Simulation summary

According to HSE06, a (112̄0) slab of Ga₃PAsSb [P3m1, no. 156] (4.1 Å film) has a conduction band minimum below the vacuum level of 3.5 eV.
At the PBE level, a (112̄0) slab of Al₃Sb₂As [P3m1, no. 156] (4.3 Å film) shows an ionization energy of 5.3 eV.
At the PBEsol level, Ir₂PdNiSi₂Ge₂ [Pm, no. 6] shows a mean atomic volume of 14 Å³/atom.
According to RPBE, TiHf₂C₂N [I4mm, no. 107] has an electronic DOS in a window of about ±0.4 eV centered on the Fermi energy of 0.239 states/eV per atom.
At the PBE level, SnSi₅Ge₅C [Pm, no. 6] shows a theoretical energy band gap of 0.0 eV.
At the LDA level, the (001) surface of MoSi [P213] (4.8 Å film) shows a vacuum work function of 5.1 eV.
At the PET-OMAD-S (machine-learned potential) level, a (110) slab of fcc copper (7.5 Å film) shows a surface energy per unit area of 2.0 J/m². In the lab, Cu (Fm-3m) shows a mean surface energy of 1.7 J/m² (approximate, solid-vapour).
At the PBE level, a neutral missing silicon atom (v_{Si}) (site 3 of 4) in HfTiSi₄ [Amm2, no. 38] (30-atom cell, from the pure elements) (remark: doubtful: it includes the strain energy of another functional's geometry) shows an energy of formation of 1.3 eV.
At the HSE06@PBE level, the (100) surface of tetragonal YOF [P4/nmm] (3.8 Å film) shows an ionization energy of 6.9 eV.
At the MACE-MPA-0 (machine-learned potential) level, AlIn₃Ga₄As₈ [R3m, no. 160] shows a K_0 of 57 GPa.
At the HSE06@PBE level, a (100) slab of Ga₂Al₃P₂As₃ [Imm2, no. 44] (8.0 Å film) shows a conduction band minimum below the vacuum level of 3.9 eV.
At the LDA level, a neutral missing selenium atom (v_{Se}) (site 3 of 3) in MoWSSe₃ [P3m1, no. 156] (24-atom cell, from the pure elements) (remark: doubtful: it includes the strain energy of another functional's geometry) shows an energy of formation of 3.2 eV.
According to PBE+D3(BJ), Bi2Sb2SSe5 [Pm] has an average distance between Se and its 3 nearest neighbours of 2.903 Å.
At the LAK level, a platinum-on-iron substitution (Pt_{Fe}) (next to 4 Co, 6 Fe and 4 Ni) in Fe₃Co₂Ni [P4/mmm, no. 123] (16.7% Pt) shows an electronic DOS in a window of about ±0.4 eV centered on the Fermi energy of 0.469 states/eV per atom, a DOS spin polarization near E_F of -51.57 %, a net μ_spin per cell of 24.06 μB and a largest atomic spin magnetic moment of 3.271 μB.
At the PBE+D3(BJ) level, a neutral missing titanium atom (v_{Ti}) in TiMoS₃Se [P3m1, no. 156] (24-atom cell, from the pure elements) shows an energy of formation of 5.3 eV.
According to r2SCAN, Sr2AuC [Cmcm] (remark: doubtful: it includes the strain energy of another functional's geometry) has an E_form of 0.1 eV per atom.
According to PBEsol, La₂ScAlO₆ [R3̄, no. 148] has an E_form of -3.5 eV per atom.
According to LDA, the (11-20) surface of CuCrSe2 [R3m] (3.6 Å film) (remark: doubtful) has a DOS spin polarization near E_F of 98.95 %.
According to PBE, Hf3TiN4 [Cmmm] has an electronic DOS in a window of about ±0.4 eV centered on the Fermi energy of 0.369 states/eV per atom.
According to PBEsol, the (110) surface of Ni2GaAl [Fm-3m] (8.1 Å film) has an electronic DOS in a window of about ±0.2 eV centered on the Fermi energy of 0.491 states/eV per atom.
According to LDA, Na₂Li₂TaNb₃O₁₂ [R3, no. 146] (remark: doubtful: it includes the strain energy of another functional's geometry) has a mixing enthalpy with respect to R3 NaLiTa₂O₆ and R3 NaLiNb₂O₆ of 0.635 meV/atom.
According to PET-OMat-S (machine-learned potential), Cd₂Zn₆S₆TeSe [Pm, no. 6] has a polycrystalline transverse sound velocity of 2.330 km s⁻¹ and a θ_D^el of 272.0 K.
According to PET-OMat-S (machine-learned potential), a neutral iridium antisite on the cobalt site (Ir_{Co}) in IrCoAl₂ [P4/mmm, no. 123] (32-atom cell, from the pure elements) has an energy of formation of -0.6 eV.
According to WC, VWN₂ [P6̄m2, no. 187] has an electronic DOS in a window of about ±0.4 eV centered on the Fermi energy of 0.459 states/eV per atom.
At the PBE+D3 level, a (0001) slab of hexagonal lanthanum(III) oxide (12.1 Å film) shows a theoretical minimum vertical band gap of 4.127 eV. In the lab, La2O3 (C-form, Ia-3) shows an optical gap of 5.6 eV (film, onset of strong absorption, UV absorption edge).
According to SevenNet-0 (machine-learned potential), a neutral As-on-P antisite in Al2PAs [R3m] (under +1.2% of biaxial strain in the (0001) plane ({111} on the underlying cubic axes), 52-atom cell, from the pure elements) has an energy of formation of 0.3 eV.
According to r2SCAN, Al3NO3 [R-3m] has a theoretical largest eigenvalue gap in the neighborhood of the Fermi level of 4.925 eV and a theoretical occupied-unoccupied gap of 4.925 eV.
At the PBE+D3(BJ) level, Sn₃SiS₈ [C2/m, no. 12] shows a conduction-band effective mass of 0.41 m_e.
At the PW91 level, GeSb₂Te₄ (GST124) [R3̄m, no. 166] (remark: doubtful) shows an electronic DOS in a window of about ±0.2 eV centered on the Fermi energy of 0.319 states/eV per atom.
According to LDA, a neutral missing titanium atom (v_{Ti}) (next to 6 N) in Ti₅CN₄ [C2/m, no. 12] (30-atom cell) has an electronic DOS in a window of about ±0.4 eV centered on the Fermi energy of 0.288 states/eV per atom.
At the r2SCAN level, YSc2AlN4 [P2] shows a theoretical largest eigenvalue gap in the neighborhood of the Fermi level of 1.063 eV and a theoretical occupied-unoccupied gap of 1.063 eV.
At the PBE level, a nitrogen-on-oxygen substitution (N_{O}) in LaOH [P4/nmm, no. 129] (6.25% N) shows an a-axis lattice constant of 8.110 Å, a unit-cell edge length c of 5.701 Å, an avg. dopant–NN distance (4 neighbors) of 2.466 Å and a change in cell volume per atom of 0.381 %.